Calculated properties

[LDA] antifluorite Na2S [Fm-3m], biaxial ε_∥ = -1.6%, (001) plane (remark: without LO-TO splitting): highest Γ-point phonon frequency = 232 cm^-1
[PBEsol] C2SiZr [P63mc]: m_e* = 0.47 m₀
[PBE] cubic I6Rb2Sn, biaxial ε_∥ = -2.4%, (001) plane: density = 4.258 g/cm3, mean distance to the closest neighbouring atom = 3.169 angstrom, d_min(I–first shell) = 2.894 angstrom, first-shell I bond distance (max.) = 2.922 angstrom, strain perpendicular to the (001) plane = 2.676 %
[RPBE] γ-NOTa, -1.6% [100] uniaxial strain: m_e* = 1.17 m₀
[PBEsol] CoNi [P4/mmm]: unit cell dimension a = 2.443 angstrom, c-axis lattice parameter = 10.41 angstrom, density = 9.427 g/cm3, mean distance to the closest neighbouring atom = 2.442 angstrom, d_min(Ni–first shell) = 2.443 angstrom, first-shell Ni bond distance (max.) = 2.459 angstrom
[PBEsol] fluorite-type Ga2Pt: D(E) averaged from about 0.2 eV below to about 0.2 eV above E_F = 0.382 states/eV per atom, average Fermi velocity = 10.58 10⁵ m/s, G_Hill = 22.42 GPa, Hill Young's modulus E_H = 63.60 GPa, elastic stiffness c11 = 151.2 GPa, elastic stiffness c12 = 120.1 GPa
[r2SCAN] Ta5NbC2N4 [Cm]: unit cell dimension a = 10.49 angstrom, b = 5.847 angstrom, c-axis lattice parameter = 5.248 angstrom, density = 12.78 g/cm3, mean distance to the closest neighbouring atom = 2.094 angstrom, conventional unit cell angle β = 119.5 deg
[GFN1-xTB (tight binding)] Co3RuSi8 [C2/m]: lowest Γ-point phonon frequency excluding acoustic modes (imaginary reported as negative) = -32.66 cm^-1
[PBEsol] cubic double perovskite MnMoO6Sr2 [Fm-3m]: magnetization M = 0.1 μ_B/atom
[r2SCAN] InGaAlSb3 [P3m1]: elastic stiffness c33 = 97.94 GPa, elastic stiffness c44 = 25.44 GPa, Poisson's ratio ν_H in the Hill approximation = 0.264, Vickers hardness H_V from an empirical formula = 4.255 GPa, aggregate compressional wave velocity V_P = 4.144 km/s, transverse elastic wave velocity in the polycrystal = 2.345 km/s
[WC] half-Heusler FeSbTa: lowest Γ-point phonon frequency excluding acoustic modes (imaginary reported as negative) = 184.0 cm^-1
[PBEsol] Cd3Ga2O6 [R3m]: lowest Γ-point phonon frequency excluding acoustic modes (imaginary reported as negative) = 24.55 cm^-1